Cu3Si in Pmmn, Ag substituting for Cu (site 1 of 2), 1 in 24 | vdW-DF2 (remark: doubtful: it includes the strain energy of another functional's geometry) | substitution energy: 0.69 eV
delafossite AgAlO2 in R-3m, Br substituting for O, 1 in 14 | SevenNet-0 (machine-learned potential) | substitution energy: 3.72 eV
SrNa2O2 in P-3m1, Ba dopant on a Sr site, 1 in 6 | PET-OMat-S (machine-learned potential) | substitution energy: 0.58 eV
ordered Sn0.25Si0.25Ge0.5 in P-4m2, Pb dopant on a Si site (site 1 of 2), 1 in 8 | PBEsol | substitution energy: 0.59 eV